Computed values

tetragonal SrTiO<sub>3</sub>, Co<sub>Ti</sub> center, charge 0, spin 1/2, about C1 symmetry, nucleus: Sr with 12 O at 2.68 to 2.83 Å, 3.33 Å from the atom with the most spin by DD-PBE0 on HSE06 geometries (remark: some of the distortion may be the host's own) -> ⁸⁷Sr QCC (eQV_zz/h) -4.29 MHz, net unpaired spin inside the atomic Voronoi polyhedron 0.002 electrons
monoclinic ZrO<sub>2</sub>, V<sub>O</sub>–Sr<sub>Zr</sub> pair, charge -1, spin 1/2, on the O site with 3 Zr at a mean 2.09 Å, about C1 symmetry, nucleus: Sr with 6 O at 2.29 to 2.53 Å, part of the defect, 3.78 Å from the atom with the most spin by DD-PBE0 on HSE06 geometries -> ⁸⁷Sr QCC (eQV_zz/h) 94.5 MHz, net unpaired spin inside the atomic Voronoi polyhedron 0.149 electrons
monoclinic Ga<sub>2</sub>O<sub>3</sub>, Sr<sub>Ga</sub> center, charge +2, spin 3/2, on the Ga site with 6 O at a mean 2.00 Å, about Cs symmetry, nucleus: Sr with 7 O at 2.33 to 2.76 Å, part of the defect, 2.38 Å from the atom with the most spin by PBEsol on HSE06 geometries (remark: a lower, rearranged state exists; a state with opposed spins is lower; the ground state is unsure) -> ⁸⁷Sr QCC (eQV_zz/h) -37.6 MHz, net unpaired spin inside the atomic Voronoi polyhedron 0.019 electrons